Calculated properties

When thermal ALD of Ru on Ru(10-15) with a Ru(PhEt)(1,3-chd) dose, an O3 dose and a H2 dose in sequence (doses: 10 Pa for 2 s then 100 Pa for 10 s then 100 Pa for 10 s, with 5 s purges, PhEt: ethylbenzene, chd: 1,3-cyclohexadiene) is calculated with a mean-field microkinetic model on optB88-vdW//rev-vdW-DF2 (worse than guessing on published processes) (remark: this model missed its lab check; every site acts as a step edge in the model; the precursor already loosens a ligand as it lands; the model has no sink for the precursor's carbon, so any that stays limits growth; no growth of Ru; that may be false, as this functional puts deposition too far uphill; a gap in growth may be false, as a full layer can jam in the model), the net growth per cycle (GPC) of Ru at 100 °C is 0.017 atoms/nm².